DFT results

Al1 Sb1 (space group F-43m, #216), germanium substituting for aluminum (GeAl), 1 out of 27 by AM05 (remark: doubtful) => net spin moment of the cell 0.249 μB, largest spin moment on one atom 0.029 μB
ceria (CeO2) (space group Fm-3m), Na substituting for Ce, 1 in 16 by r2SCAN meta-GGA => net spin moment of the cell 3 μB, largest spin moment on one atom 0.303 μB
S3 Zr1 (space group P21/m, #11), lanthanum substituting for zirconium (LaZr), 1 out of 8 by DFT-LDA => net spin moment of the cell 0.902 μB, largest spin moment on one atom 0.057 μB
Hf2 O9 Pb3 Sn1 (space group P3m1, #156), gold substituting for lead (AuPb) (site 3 of 3), 1 out of 9 by optPBE-vdW => net spin moment of the cell 1 μB, largest spin moment on one atom 0.403 μB
Co14 Fe1 Ge1 (space group P4/mmm, #123), neutral oxygen interstitial (O_i), 32-atom supercell by HSE03 => net spin moment of the cell 56.66 μB, largest spin moment on one atom 3.282 μB
LaSF (space group P63/mmc), neutral S vacancy, 24-atom cell by r2SCAN meta-GGA => net spin moment of the cell 0.000 μB, largest spin moment on one atom 0.000 μB
Bi1 K3 O9 Ta2 (space group P-3m1, #164), zirconium substituting for tantalum (ZrTa), 1 out of 4 by r2SCAN meta-GGA (remark: doubtful: the moment doesn't fit the electron count, so bands are partly filled on this k-mesh) => net spin moment of the cell 0.525 μB, largest spin moment on one atom 0.072 μB
Ag6 O8 S1 Si1 (space group I41/amd, #141), hafnium substituting for silver (HfAg) (4-fold site), 1 out of 12 by TM (remark: doubtful) => net spin moment of the cell 0.430 μB, largest spin moment on one atom 0.052 μB